First-principles data

orthorhombic ZnIn2SnN4 (Pmn21), carriers: holes / HSE06 / smallest eigenvalue of the HSE06 hole effective mass tensor 1.22 mₑ / HSE06-calculated hole mass m_h along the highest-mass direction 1.78 mₑ / valence-band DOS effective mass m_d* from HSE06 1.72 mₑ / assured hole density-of-states effective mass (HSE06) 1.72 mₑ / hole Fermi surface complexity factor (HSE06) 1.2 / assured N_v*K* for holes (HSE06) 1.2